Simulation summary

formula	space group	method	remark	result
(0 0 1)-oriented BaLaSn surface	#139	DFT (r2SCAN)	on (001), C next to Ba, H to Ba and Sn	r²SCAN barrier height ΔE‡ for dissociating adsorbed CH4 1.57 eV; E_a(CH4(g) dissociative adsorption, r2SCAN) 1.463 eV; DFT-r2SCAN transition-state energy for bond cleavage in CH4 1.46 eV
NaCaBi	#129	r2SCAN+rVV10	-	atomic volume 36 A^3/atom
Mg2ZnS3	#9	r2SCAN+rVV10, without spin-orbit coupling, over all directions	-	conduction-band effective mass 0.26 mₑ
(0 1 0)-oriented La7Ta8VO8N16 surface	#1	DFT (r2SCAN)	may be polar	surface energy σ 1.4 J/m^2
RbNi5Sb3	#63	DFT (r2SCAN)	-	elongation of the Wulff shape 1.29; flatness of the equilibrium crystal shape 1; dominant facet family's share of the equilibrium crystal shape (ECS) area 19 %; weighted surface energy of the Wulff shape 0.816 J/m^2; energy of formation of a 5 nm nanocrystal -0.052 eV per atom; Wulff shape sphericity Ψ 0.95
(10-13)-oriented MgPtCd surface	#194	DFT (r2SCAN)	-	surface energy σ 1.1 J/m^2
Mg2RuSi2	#12	DFT (r2SCAN)	-	atomic volume 17 A^3/atom
CaBi2Te4	#166	DFT (r2SCAN)	-	energy of the lowest opposite-spin conduction state above the conduction band minimum 0.00 eV; interband spacing to the next-higher band at the electron band edge 0.22 eV; minimum splitting between the top two valence bands near the VBM 0.71 eV; effective hole mass m_h* along the direction of smallest mass 0.21 mₑ; highest hole effective mass in any crystal direction 1.17 mₑ; magnitude of the exchange splitting of the valence band edge 0.00 eV
TaV2C2	#166	DFT (LDA)	-	atomic volume 11 A^3/atom
(0 1 0)-oriented BaYCuS3 surface	#63	RPBE	-	RPBE molecular adsorption energy of CO2 -0.19 eV
Mn8Si2B3	#59	DFT (r2SCAN)	-	minimum swap energy ΔE_swap over pairs of unlike atoms 1.54 eV
Cd4ZnTe5	#160	r2SCAN+rVV10	-	atomic volume 33 A^3/atom